Crystal & Symmetry & System & Method & Remark & Computed bandgap [eV] \\
\hline
Ti$_4$AgAu$_3$Zn$_8$ & I4/mmm & - & DFT-PBEsol & - & 0.00 \\
YTaN$_2$ & Pnma & - & HSE12s+SOC & - & 0.00 \\
Ag$_2$TeI$_6$ & P-31m & sheet, layer count 4 & HISS+SOC & - & 1.92 \\
Tl$_2$WCl$_4$Br$_2$ & C2/m & (110)-oriented surface, 11.4 Å thin film & HSEsol & doubtful & 0.20 \\
HfZr$_5$GaBi$_2$ & Amm2 & - & HSE12s & - & 0.00 \\
K4Ag2Au2SeS3 & Imm2 & - & DFT-HSE06 & - & 0.82 \\
MnNiSn & P6$_3$/mmc & (11-20)-oriented surface, 8.6 Å thin film & DFT-r2SCAN & - & 0.00 \\
NiAu$_2$ & I4/mmm & - & PBEsol+DMFT & - & 0.00 \\